DFT results

When V_{O}-V_{O} in quartz (silicon dioxide) (P3_221) (charge +1, spin 1/2, about C1 symmetry, nucleus: O with 2 Si at 1.61 to 1.64 Å, 1.64 Å from the atom with the most spin, the lower in isotropic coupling's size of 2 such) is calculated with HSE06 (remark: this charge is never the stable one), the isotropic part of the ¹⁷O hyperfine tensor is -20.1 MHz, the electron–nuclear dipolar coupling constant T for ¹⁷O (A∥ = A_iso + 2T) is -10.7 MHz, the ¹⁷O quadrupole coupling constant is -5.48 MHz, the EFG asymmetry parameter η is 0.23, the ∫(ρ↑ − ρ↓) dV over the atom's Voronoi cell is 0.065 electrons and the s-projected spin magnetization within the atom's PAW sphere is 0.003 electrons. We ran DD-PBE0 on HSE06 geometries on La_{Hf}-V_{O} in m-hafnium dioxide (charge 0, spin 1/2, on the O site with 3 Hf at a mean 2.08 Å, about C1 symmetry, nucleus: O with 3 Hf at 2.06 to 2.17 Å, 3.72 Å from the atom with the most spin) and found that its isotropic part of the ¹⁷O hyperfine tensor is -9.86 MHz, its electron–nuclear dipolar coupling constant T for ¹⁷O (A∥ = A_iso + 2T) is -1.92 MHz, its ¹⁷O quadrupole coupling constant is 1.55 MHz and its ∫(ρ↑ − ρ↓) dV over the atom's Voronoi cell is 0.042 electrons.